We ran rev-vdW-DF2 on N2H4* → NH2NH* + H* on Mo(110) precovered with 10.7 O/nm² (1.12 nm² cell) (remark: not checked against measurements; the layer rearranges into a lower form than its reference; the layer has a lower arrangement that the search missed) and found that its reaction energy relative to isolated adsorbed species, without coadsorbate interactions is -0.78 eV.
When the reaction CH2* + O* → CH* + OH* on the W(110) surface is calculated with RPBE//rev-vdW-DF2 (remark: not checked against measurements), the reaction energy relative to isolated adsorbed species, without coadsorbate interactions is 0.37 eV.
We ran rev-vdW-DF2 on the reaction Ru(C2H5)Cp(CO)2* + O* → Ru(CH3CH)Cp(CO)2* + OH* on Ru(10-15) (remark: this method puts whole depositions too far uphill) and found that its reaction energy relative to isolated adsorbed species, without coadsorbate interactions is -0.25 eV.
We ran rev-vdW-DF2 on the reaction MoO2(NH)Br* + H* → MoO2(NH)* + HBr* on Mo/N-terminated β-Mo2N(001) (remark: this method puts whole depositions too far uphill; the program warned about an electronic state) and found that its reaction energy relative to isolated adsorbed species, without coadsorbate interactions is 2.14 eV.
We ran r2SCAN+rVV10//rev-vdW-DF2 on the reaction AlF* + H* → Al* + HF* on Ir(111) (remark: this method puts whole depositions too far uphill) and found that its reaction energy relative to isolated adsorbed species, without coadsorbate interactions is 2.66 eV.
We ran RPBE//rev-vdW-DF2 on the reaction Al(CH3CH(CH2)CH3)Br* → Al(CH3CH(CH2)CH3)* + Br* on Al-terminated γ-TiAl(110) (remark: this method puts whole depositions too far uphill) and found that its reaction energy relative to isolated adsorbed species, without coadsorbate interactions is 0.01 eV.
When the reaction SiHOC(CH3)(CHC(CH3)(O))* → SiOC(CH3)(CHC(CH3)(O))* + H* on Ni/Si-terminated NiSi(111) is calculated with r2SCAN+rVV10//rev-vdW-DF2 (remark: not checked against measurements; the surface itself rearranges), the reaction energy relative to isolated adsorbed species, without coadsorbate interactions is -0.47 eV.
When the reaction Mo(CO)6 → Mo(CO)5* + CO at a full inhibitor layer of iodoethane (bound by EtI + H* → C2H5* + HI; 4.5 per nm²) on non-crystalline Al2O3 with 7.2 surface OH groups per square nanometer (1.11 nm² cell) is calculated with ωB97M-V//r2SCAN+rVV10 (remark: not checked against measurements; one patch of a glass that a learned potential made; the slab has a lower form), the E(adsorbed products) − E(separated reactants) is 1.12 eV and the reaction energy from the separated reactants to the separated products is 1.14 eV.
When the reaction Si-F + H2O → Si-OH + HF of one molecule with one Si-F bond in FSG (SiOF) with 7 at.% F (modeled as Si36F8O68) (at one 1.58 Å bond picked as typical, with the attacked Si bonded to F at 1.58, O at 1.60, O at 1.61 and O at 1.61 Å, and the leaving F to 1 Si) is calculated with rev-vdW-DF2 on r2SCAN+rVV10 geometries (remark: the same calculation in r2SCAN+rVV10 missed its lab check on reaction energies; the glass is a bond-switching model), the ΔEr (free gas + empty glass → reacted glass + free gaseous byproduct, < 0 if favorable) is 0.24 eV.
We ran ωB97M-V//r2SCAN+rVV10 on the reaction [C4H10O2Si]H* + Ru(EtCp)2 → [C4H10O2Si]Ru(EtCp)* + EtCpH (Ru(EtCp)2 = bis(ethylcyclopentadienyl)ruthenium) at a full inhibitor layer of butyltrihydroxysilane (bound by Si(nBu)(OH)3 + H* → SiC4H11O2* + H2O; 2.8 per nm²), less one molecule per cell, on non-crystalline SiO2 with 4.1 surface OH groups per square nanometer (1.45 nm² cell) (remark: not checked against measurements; one patch of a glass that a learned potential made; the separated products may be too high; the slab has a lower form) and found that its reaction energy from the separated reactants to the separated products is 1.80 eV.
We ran r2SCAN on r2SCAN+rVV10 geometries on the reaction Si-O + HF → Si-F + H-O of one molecule with one Si-O bond in vitreous Al2SiO5 (at one 1.7 Å bond picked as typical, with the attacked Si bonded to 4 O, and the leaving O to 2 Si and 1 Al at angles of 92° and 139° to the bond) (remark: the same calculation in r2SCAN+rVV10 missed its lab check on reaction energies; a learned potential made the glass; other bonds change too; the search is unsure in glasses with a metal; includes a lasting rearrangement of the glass) and found that its product-state energy with the free molecule plus empty glass as the zero of energy (negative = more stable) is 0.01 eV.
We ran rev-vdW-DF2 on Cl transfer from Al(CH3CH(CH2)CH3)2Cl* to the Al/Sc-terminated Al3Sc(111) surface to give Al(CH3CH(CH2)CH3)2* and Cl* (remark: this method puts whole depositions too far uphill) and found that its reaction energy relative to isolated adsorbed species, without coadsorbate interactions is -0.08 eV.
We ran RPBE//rev-vdW-DF2 on CH2OH(ads) → CH2(ads) + OH(ads) on Ni(111) (remark: not checked against measurements) and found that its reaction energy relative to isolated adsorbed species, without coadsorbate interactions is -0.55 eV.
We ran HSE06-D3(BJ)//r2SCAN+rVV10 on the reaction C6H11O* + H2 → C6H12O + H* at a full inhibitor layer of 3-hexyne (bound by hexyne + H* → C6H11*; 2.8 per nm²) on Cu2O(100) surface bearing 5.6 bridging OH groups per nm², representing the native oxide of copper (1.43 nm² cell) (remark: r2SCAN+rVV10 missed its lab check on layers' densities and losses) and found that its reaction energy from the separated reactants to the separated products is 0.73 eV.
We ran RPBE//rev-vdW-DF2 on SiO(ads) → O(ads) + Si(ads) on δ-Ni2Si(100) (Ni-terminated, cell axes b < a < c) (remark: not checked against measurements; the surface itself rearranges) and found that its reaction energy relative to isolated adsorbed species, without coadsorbate interactions is 0.01 eV.
When the reaction ZrCp2* → Zr(Cp)* + (Cp)* on Si-terminated ZrSi2(021) (axes c < a < b) is calculated with r2SCAN+rVV10//rev-vdW-DF2 (remark: this method puts whole depositions too far uphill), the reaction energy relative to isolated adsorbed species, without coadsorbate interactions is -0.20 eV.